First-principles data

tetragonal SrAu$_{2}$Zn$_{9}$(110) (I4$_{1}$/amd), slab: large
functional: RPBE
remark: relaxed again to a volume 8% larger than its try's
adsorption energy of Cl by RPBE: -1.72 eV
adsorption energy of OH by RPBE: -0.91 eV
adsorption energy of Cl less that of OH by RPBE: -0.81 eV

Ti3Co4Ga (R-3m), (11-20) surface, slab: large
functional: RPBE
adsorption energy of Cl by RPBE: -1.99 eV
adsorption energy of OH by RPBE: -1.48 eV
adsorption energy of Cl less that of OH by RPBE: -0.513 eV

hexagonal CaCu$_{2}$Al(0001) (P6$_{3}$/mmc)
functional: RPBE
adsorption energy of Cl by RPBE: -2.792 eV

trigonal Cu$_{2}$Cd$_{2}$In(01$\bar{1}$1) (P$\bar{3}$m1), slab: large
functional: RPBE
remark: relaxed again to a volume 9% larger than its try's
adsorption energy of Cl by RPBE: -0.80 eV
adsorption energy of OH by RPBE: 0.23 eV
adsorption energy of Cl less that of OH by RPBE: -1.021 eV

kusachiite (Bi$_{2}$CuO$_{4}$), (001) surface
functional: RPBE
remark: relaxed again to a volume 9% larger than its try's
adsorption energy of Cl by RPBE: 0.00 eV

SrAl3Si (I4mm), (112) surface
functional: RPBE
adsorption energy of Cl by RPBE: -1.775 eV

orthorhombic YCoSn(101) (Pnma)
functional: RPBE
adsorption energy of Cl by RPBE: -2.354 eV

cubic ZrW$_{2}$ (Fd$\bar{3}$m)
functional: RPBE
adsorption energy of Cl by RPBE: -2.50 eV

orthorhombic ZrCu$_{5}$Al$_{7}$(001) (Imm2)
functional: RPBE
adsorption energy of Cl by RPBE: -1.394 eV